Within PBEsol, monoclinic ordered GeTe₁.₅S₀.₅ (C2, monoclinic) is found to have a polycrystalline shear wave velocity of 1.479 km s⁻¹ and an elastic Debye temperature θ_D of 158.1 K. HfZrIr6B (F-43m) was studied in MACE-MPA-0 (machine-learned potential), where its polycrystalline shear wave velocity equals 2.803 km s⁻¹ and its elastic Debye temperature θ_D equals 379.5 K. TaNb3Ru2 (Amm2) was studied in PBEsol, where its polycrystalline shear wave velocity equals 2.447 km s⁻¹ and its elastic Debye temperature θ_D equals 324.7 K. monoclinic Li₂MgCd₃Sc₂Te₈ (C2, monoclinic) was studied in PET-OMat-S (machine-learned potential), where its polycrystalline shear wave velocity equals 1.258 km s⁻¹ and its elastic Debye temperature θ_D equals 129.4 K.